{"compound": "Se substitutional at the W site of freestanding single-layer 2H-WSe2", "method": "dielectric-dependent range-separated hybrid r²SCAN", "remark": "an unsure charge correction; such values missed their lab check", "E(1−/2−) - E_VBM [eV]": 2.68, "E_CBM - E(1−/2−) [eV]": -0.11, "ε(-1/-2) vs. vacuum [eV]": -3.08}
{"compound": "Co on W's site beside an adatom of H in free-standing monolayer 2H-WS2", "method": "HSE06 hybrid DFT", "remark": "such values missed their lab check", "E(1+/0) - E_VBM [eV]": 0.43, "E_CBM - E(1+/0) [eV]": 1.93, "ε(+1/0) vs. vacuum [eV]": -5.68, "E(0/1−) - E_VBM [eV]": 1.53, "E_CBM - E(0/1−) [eV]": 0.83, "ε(0/-1) vs. vacuum [eV]": -4.59}
{"compound": "monoclinic hafnium oxide", "system": "Te on the O site, on the O site with 3 Hf neighbours at a mean 2.08 Å, net spin 0 μB at charge +2 and 1 μB at charge +1", "method": "r2SCAN meta-GGA", "remark": "it has rearranged away from the named sites; one charge is never the lowest (negative U); this method missed its lab check", "E(2+/1+) - E_VBM [eV]": 2.27, "E_CBM - E(2+/1+) [eV]": 2.32}
{"compound": "CuAu-I ordered InGaAs2", "space_group": "P-4m2", "system": "vacancy of Ga, an ordered alloy, in its lowest form at each charge", "method": "DD-r²SCAN", "remark": "the spin is unsure; not checked against measurements", "E(1−/2−) - E_VBM [eV]": 0.36, "pressure derivative of the (-1/-2) level position above the valence-band maximum [meV/GPa]": -10, "pressure derivative of the (-1/-2) level depth below the conduction-band minimum [meV/GPa]": 109}
{"compound": "HfZrO4 (HZO)", "space_group": "P2_1", "system": "As on the O site, an ordered alloy, on the 2a site with 2 Zr + 1 Hf + 1 O neighbours at a mean 2.21 Å", "method": "DD-RSH-CAM", "remark": "an unsure finite-size correction; this method missed its lab check", "E(7+/5+) - E_VBM [eV]": 2.81, "E_CBM - E(7+/5+) [eV]": 3.93}
{"compound": "Ge on Sn's site beside a vacancy of S in free-standing monolayer 1T-SnS2", "method": "r²SCAN+rVV10", "remark": "such values missed their lab check", "E(2+/1+) - E_VBM [eV]": 0.60, "E_CBM - E(2+/1+) [eV]": 1.35, "ε(+2/+1) vs. vacuum [eV]": -6.51, "E(1+/0) - E_VBM [eV]": 1.03, "E_CBM - E(1+/0) [eV]": 0.93, "ε(+1/0) vs. vacuum [eV]": -6.09}
{"compound": "ZnTe", "space_group": "F-43m", "system": "Fe on Zn's site", "method": "HSE06 hybrid DFT", "remark": "spin-orbit coupling matters here, and is left out; less sure for a partly filled d or f shell; this method missed its lab check", "E(0/1−) - E_VBM [eV]": 1.78, "E_CBM - E(0/1−) [eV]": 0.54}
{"compound": "α-alumina", "space_group": "R-3c", "system": "interstitial Ir atom, net spin 0 μB at charge +1 and 1 μB at charge 0", "method": "HISS", "remark": "one charge is never the lowest (negative U); this method missed its lab check", "E(1+/0) - E_VBM [eV]": 6.26, "E_CBM - E(1+/0) [eV]": 3.18}
{"compound": "m-zirconia", "system": "Ir on the Zr site", "method": "r²SCAN with HSE06 band edges", "remark": "spin-orbit coupling matters here, and is left out; less sure for a partly filled d or f shell; the carriers may be the host's own; a charge may not be stable; the host's gap may be too narrow", "E(3+/2+) - E_VBM [eV]": 0.45, "E_CBM - E(3+/2+) [eV]": 4.76}
{"compound": "4H-silicon carbide", "system": "Mo on the Si site, on the quasi-cubic site of Si, net spin 0 μB at charge +2 and 1 μB at charge +1", "method": "r2SCAN meta-GGA", "remark": "this method missed its lab check", "E(2+/1+) - E_VBM [eV]": 0.32, "E_CBM - E(2+/1+) [eV]": 2.29}
{"compound": "A-lanthanum oxide", "system": "La monovacancy, net spin 1 μB at charge 0 and 0 μB at charge -1, in a metastable form at charge 0", "method": "r2SCAN meta-GGA", "remark": "the same atoms are lower as another defect; the host itself traps this carrier about as well; this method missed its lab check", "E(0/1−) - E_VBM [eV]": 0.09, "E_CBM - E(0/1−) [eV]": 4.14}
{"compound": "3R-MoS2", "space_group": "R3m", "system": "B on S's site, on the 3a site with 3 Mo neighbours at a mean 2.40 Å", "method": "DD-RSH-CAM", "remark": "may be too deep", "E(0/1−) - E_VBM [eV]": 0.09, "E_CBM - E(0/1−) [eV]": 1.30}
{"compound": "bromellite (beryllium oxide)", "system": "interstitial Co atom", "method": "DD-RSH-CAM", "remark": "a lower state may be missing; less sure for a partly filled d or f shell; the host's gap may be too wide; this method missed its lab check", "E(1+/0) - E_VBM [eV]": 9.23, "E_CBM - E(1+/0) [eV]": 2.45, "E(2−/3−) - E_VBM [eV]": 10.54, "E_CBM - E(2−/3−) [eV]": 1.13}
{"compound": "wurtzite aluminum nitride", "system": "N monovacancy, net spin 0 μB at charge +1 and 1 μB at charge 0", "method": "HISS", "remark": "this method missed its lab check", "E(1+/0) - E_VBM [eV]": 4.83, "E_CBM - E(1+/0) [eV]": 1.79}
{"compound": "tetragonal rutile tin dioxide", "system": "Ag on the Sn site, in its lowest form at each charge", "method": "r2SCAN meta-GGA", "remark": "not checked against measurements", "E(1+/0) - E_VBM [eV]": 0.29, "pressure derivative of the (+1/0) level position above the valence-band maximum [meV/GPa]": 15, "pressure derivative of the (+1/0) level depth below the conduction-band minimum [meV/GPa]": 39}
{"compound": "silicon-I", "system": "interstitial N atom, net spin 1 μB at charge 0 and 0 μB at charge -1, in a metastable form at charge 0", "method": "HISS", "remark": "this method missed its lab check", "E(0/1−) - E_VBM [eV]": 0.55, "E_CBM - E(0/1−) [eV]": 0.87}
{"compound": "beta-silicon nitride", "system": "interstitial C atom, net spin 2 μB at charge 0 and 1 μB at charge -1", "method": "HSE06 hybrid DFT", "E(0/1−) - E_VBM [eV]": 2.42, "E_CBM - E(0/1−) [eV]": 3.35}
{"compound": "beta-gallium oxide", "system": "Co on the Ga site, in its lowest form at each charge", "method": "HSE06 hybrid DFT", "remark": "the spin is unsure; not checked against measurements", "E(1+/0) - E_VBM [eV]": 0.95, "pressure derivative of the (+1/0) level position above the valence-band maximum [meV/GPa]": 5, "pressure derivative of the (+1/0) level depth below the conduction-band minimum [meV/GPa]": 41}
{"compound": "(CO)_Se in free-standing monolayer InSe", "method": "dielectric-dependent range-separated hybrid r²SCAN", "remark": "the same atoms are lower as another defect; such values missed their lab check", "E(1+/0) - E_VBM [eV]": 1.26, "E_CBM - E(1+/0) [eV]": 1.91, "ε(+1/0) vs. vacuum [eV]": -5.68, "E(0/1−) - E_VBM [eV]": 2.75, "E_CBM - E(0/1−) [eV]": 0.43, "ε(0/-1) vs. vacuum [eV]": -4.19}
{"compound": "zinc-blende indium phosphide", "system": "As on the In site, in its lowest form at each charge", "method": "HSE06 hybrid DFT", "E(2+/1+) - E_VBM [eV]": 0.62, "pressure derivative of the (+2/+1) level position above the valence-band maximum [meV/GPa]": 13, "pressure derivative of the (+2/+1) level depth below the conduction-band minimum [meV/GPa]": 76}
{"compound": "Si2CN4 (silicon carbodiimide nitride)", "space_group": "Aea2", "system": "interstitial Cl atom", "method": "G0W0@r²SCAN + r²SCAN relaxation energies", "remark": "a lower state may be missing; the host's gap may be too narrow; a doubtful quasiparticle; not converged with the cell's size; not checked against measurements", "E(0/1−) - E_VBM [eV]": 2.28}
{"compound": "additional zinc atom in the amorphous CaMgSi2O6 matrix", "system": "mean over cells' lowest sites", "method": "r²SCAN+rVV10 on r²SCAN geometries", "remark": "not checked against measurements; a learned potential made the glass", "E(2+/0) - E_VBM [eV]": 3.26}
{"compound": "diamond (carbon)", "system": "interstitial P atom", "method": "HSE06 hybrid DFT", "remark": "a lower state may be missing; the host's gap may be too narrow; this method missed its lab check", "E(1+/0) - E_VBM [eV]": 1.58, "E_CBM - E(1+/0) [eV]": 3.72, "E(0/1−) - E_VBM [eV]": 4.11, "E_CBM - E(0/1−) [eV]": 1.18}
{"compound": "ZnInGaO4 (indium gallium zinc oxide)", "space_group": "R3m", "system": "Pt on the Zn site", "method": "r²SCAN with HSE06 band edges", "remark": "spin-orbit coupling matters here, and is left out; less sure for a partly filled d or f shell; the host's gap may be too narrow", "E(2+/1+) - E_VBM [eV]": 1.37, "E_CBM - E(2+/1+) [eV]": 1.65, "E(1+/0) - E_VBM [eV]": 2.25, "E_CBM - E(1+/0) [eV]": 0.78}
{"compound": "α-quartz GeO2", "space_group": "P3121", "system": "Cr on Ge's site", "method": "HSE06 hybrid DFT", "remark": "less sure for a partly filled d or f shell; the host's gap may be too narrow; this method missed its lab check", "E(2+/1+) - E_VBM [eV]": 0.92, "E_CBM - E(2+/1+) [eV]": 4.94, "E(1+/0) - E_VBM [eV]": 2.12, "E_CBM - E(1+/0) [eV]": 3.74, "E(0/1−) - E_VBM [eV]": 4.72, "E_CBM - E(0/1−) [eV]": 1.14}
{"compound": "substitutional N at the O site in a-InGaZnO with In:Ga:Zn = 1:4:1", "system": "at an O site originally bonded to Zn at 1.96 Å, Zn at 1.98 Å, Ga at 2.02 Å, In at 2.17 Å", "method": "r2SCAN meta-GGA", "remark": "a learned potential made the glass; not checked against measurements, and a related check on crystals missed; one site in one model; includes a lasting rearrangement of the glass", "E(1+/1−) - E_VBM [eV]": 1.03}
{"compound": "tellurantimony (antimony telluride)", "system": "Ti on the Sb site", "method": "r²SCAN+rVV10 with HSE06 band edges", "remark": "an unsure finite-size correction; spin-orbit coupling matters here, and is left out; less sure for a partly filled d or f shell; this method missed its lab check", "E(1+/0) - E_VBM [eV]": 0.22, "E_CBM - E(1+/0) [eV]": 0.21}
{"compound": "an adatom of Se on free-standing monolayer 1T-SnSe2", "method": "rev-vdW-DF2", "remark": "one charge is never the lowest in HSE06 (negative U); such values missed their lab check", "E(2+/1+) - E_VBM [eV]": -0.21, "E_CBM - E(2+/1+) [eV]": 0.92, "ε(+2/+1) vs. vacuum [eV]": -6.38, "E(1+/0) - E_VBM [eV]": 0.10, "E_CBM - E(1+/0) [eV]": 0.61, "ε(+1/0) vs. vacuum [eV]": -6.07}
{"compound": "cubic calcium fluoride", "system": "P on the F site", "method": "DD-RSH-CAM", "remark": "the host's gap may be too wide", "E(0/1−) - E_VBM [eV]": 8.70, "E_CBM - E(0/1−) [eV]": 4.65, "E(1−/2−) - E_VBM [eV]": 9.97, "E_CBM - E(1−/2−) [eV]": 3.38}
{"compound": "B-Ta2O5", "space_group": "C2/c", "system": "In on Ta's site", "method": "r²SCAN with HSE06 band edges + a polaron self-interaction correction", "remark": "the host's gap is unsure; the carriers probably lie mostly on the host's atoms", "E(1−/2−) - E_VBM [eV]": 1.26, "E_CBM - E(1−/2−) [eV]": 3.48}
{"compound": "α-gallium nitride", "system": "Sb on the N site, in its lowest form at each charge", "method": "r2SCAN meta-GGA", "remark": "not checked against measurements", "E(1+/0) - E_VBM [eV]": 0.61, "pressure derivative of the (+1/0) level position above the valence-band maximum [meV/GPa]": 4, "pressure derivative of the (+1/0) level depth below the conduction-band minimum [meV/GPa]": 32}
{"compound": "Si on P's site in free-standing monolayer phosphorene", "method": "r²SCAN+rVV10 with spin–orbit coupling", "remark": "depends on the cell's size; such values missed their lab check", "E(1+/0) - E_VBM [eV]": -0.30, "E_CBM - E(1+/0) [eV]": 1.33, "ε(+1/0) vs. vacuum [eV]": -5.49}